* a-InGaZnO4 model prepared by cooling at 3 K/ps, In atom (bonded to 6 O at 2.09 to 2.31 Å), defect-free, quenched sample 4: r²SCAN (remark: such values missed their lab check, which had only other elements; a learned potential made the glass) QCC C_Q for In-115 127 MHz, quadrupolar asymmetry 0.86